First-principles data

When an O atom (neighbours Zn at 1.89 Å (which has 4 O), In at 2.08 Å (6 O), In at 2.10 Å (5 O); 2.71 Å from the defect) at an O vacancy with one H 2.1 Å away (charge 0; as H on metal; the missing O was bonded to 2 In and 1 Zn; the metals nearest to the vacant site are In at 2.1 Å, In at 2.1 Å, Zn at 2.4 Å, Zn at 3.6 Å and Zn at 3.6 Å) in amorphous InGaZnO4 of low density (5.53 g/cm³) is calculated with LAK on r2SCAN geometries (remark: not checked against measurements; a learned potential made the glass; the structure isn't a minimum in HSE06; it may ionize in a larger cell; this form is never the stable one in HSE06), the isotropic ¹⁷O hyperfine coupling is -37.8 MHz, the principal ¹⁷O hyperfine value (smallest in size) is -30.9 MHz, the principal ¹⁷O hyperfine value (middle in size) is -31.4 MHz and the principal ¹⁷O hyperfine value (largest in size) is -51.1 MHz. When an O atom (neighbours Ga at 1.87 Å (which has 4 O), Ga at 1.87 Å (4 O), Ga at 2.27 Å (5 O); 2.55 Å from the defect) at an O vacancy holding one H (charge 0; as H on metal; the missing O was bonded to 3 Ga; nearest metals Ga at 2.1 Å, Ga at 2.3 Å, Ga at 2.5 Å, Ga at 3.2 Å and In at 3.4 Å) in a-In-Ga-O (cation ratio In:Ga = 1:5) is calculated with r²SCAN (remark: not checked against measurements; a learned potential made the glass; this form is never the stable one in HSE06), the isotropic ¹⁷O hyperfine coupling is -78.0 MHz, the principal ¹⁷O hyperfine value (smallest in size) is -66.0 MHz, the principal ¹⁷O hyperfine value (middle in size) is -66.0 MHz and the principal ¹⁷O hyperfine value (largest in size) is -103 MHz.